Calculated properties

Formula, Symmetry, Method, Result
Al3 Co4 Nb2, "P-3m1, #164", PBEsol, magnetic moment 0.34 μB per atom
Ti3Ni, I4/mmm, PET-OMat-S (machine-learned potential), V/N 15.2 Å3/atom
Cl1 Co1 Se1, "C2/m, #12", LDA, V/N 17.4 Å3/atom
Bi2 Zn1, "P-3m1, #164", r²SCAN, unit-cell parameter a 4.332 Å; cell length c 5.082 Å; mass per unit volume 9.716 g cm⁻³; mean nearest-neighbor separation 2.909 Å; minimum distance from Bi to its nearest neighbors 2.909 Å; maximum first-shell Bi–neighbour separation r_max 2.909 Å